At the r²SCAN level, BaCaZn2Ge2 [No. 164] shows a unit-cell parameter a of 4.347 angstrom and a length of lattice vector c of 8.955 angstrom.

At the r²SCAN level, W on the Ca site in CaF2 [No. 62] (1 in 8) shows a total spin moment per cell of 4.001 μ_B and a maximum site-projected spin moment of 2.969 μ_B.

At the PET-OMat-S (machine-learned potential) level, Cs2MgSn [No. 63] shows a Debye temperature from elastic constants of 103.4 K.

At the r2SCAN+D3(BJ) level, In2S5 [No. 12] (remark: doubtful) shows an orientationally averaged effective hole mass (harmonic average) of 1.445 m_e.

According to PBEsol, Cs2PdBi2(0 1 0) surface [No. 63] (22.7 Å film) has an E_vac − E_CBM of 2.1 eV.

At the HSE06 level, BaCaZnAs2 [No. 36] shows a calculated direct band gap of 1.238 eV.

At the BEEF-vdW level, Pt4Au4MgAg7 [No. 160] (remark: doubtful: it includes the strain energy of another functional's geometry) shows an E_f of -0.1 eV per atom.

At the HSE06 level, a thin film exposing the (110) face of SrSc4Zn5 (about 7 Å thick (on the ordered crystal's own axes), with Ba for the outermost Sr) shows a WF of 3.4 eV.

According to SevenNet-0 (machine-learned potential), Ti4Co3 [No. 176] has a cell volume per atom of 14 Å3/atom.

At the r2SCAN+SOC level, the (100) surface of SrZnO2 [Pnma] (14.5 Å film) (remark: doubtful: the cells may differ in a second way, such as a distortion that only some of them made, so their differences needn't come from the stated change) shows an E_vac − E_CBM of 3.8 eV.

According to OFR2, Ca on the Sr site (12-fold site) in Sr9In3O2 [No. 164] (1 in 18) (remark: doubtful: it includes the strain energy of another functional's geometry) has a substitution energy of -0.1 eV.

According to PBEsol, Hg3Zn2Te5(1 0 0) surface [No. 5] (10.0 Å film) has a surface formation energy of 0.5 J m-2.

According to HISS, AgHg2AlS4 [I-42m] has a calculated direct band gap of 2.039 eV.

According to r²SCAN, a neutral Se vacancy (site 3 of 4) in K2B2Se7 [P-1] (44-atom cell, from the pure elements) has a formation energy of 0.7 eV.

At the rev-vdW-DF2 level, a 2D slab of 1T-TaS2 [No. 164] (1 layer) shows a cleavage energy E_cl of 0.4 J m-2.

According to PET-OMat-S (machine-learned potential), the (001) surface of Hf2Au8Zn [Immm] (12.7 Å film) has a surface formation energy of 1.2 J m-2.

At the r²SCAN level, CrCo2 [No. 11] (remark: doubtful: a missing or small moment may come from starting with too little spin, or none) shows a D(E) averaged from about 0.4 eV below to about 0.4 eV above E_F of 1.114 states/eV per atom.

According to r2SCAN+rVV10, CrAlF6(11-20) surface [No. 148] (5.0 Å film) has an E_vac − E_CBM of 6.4 eV.

At the MACE-MPA-0 (machine-learned potential) level, SrBiAs [Cmcm] shows a cell volume per atom of 31 Å3/atom.

According to optPBE-vdW, Au on the Pd site in NbRh2Pd [No. 123] (1 in 8) has a D(E) averaged from about 0.4 eV below to about 0.4 eV above E_F of 0.673 states/eV per atom.

According to r²SCAN, InAl2NAs2 [No. 8] has an E_f of -0.5 eV per atom.

At the PET-OMAD-S (machine-learned potential) level, SrBiAsS6 [P312] shows an E_f of -0.3 eV per atom.

At the vdW-DF2 level, a neutral H interstitial in Au7Bi [No. 225] (32-atom cell) shows a D(E) averaged from about 0.4 eV below to about 0.4 eV above E_F of 0.298 states/eV per atom.

According to r²SCAN, PdNiZnIn(1 1 0) surface [No. 216] (10.9 Å film) has a WF of 4.6 eV.